We ran r²SCAN+SOC on a neutral Ti vacancy defect (site 2 of 4) in Ti3NbC2N2 (space group Pm) (32-atom cell, from the pure elements) and found that its formation energy is 4.40 eV.

We ran PET-OMAD-S (machine-learned potential) on a neutral Ni vacancy defect (site 3 of 3) in intermetallic NbNi7 (space group P-6m2) (24-atom cell, Nb-rich) and found that its formation energy is 1.49 eV.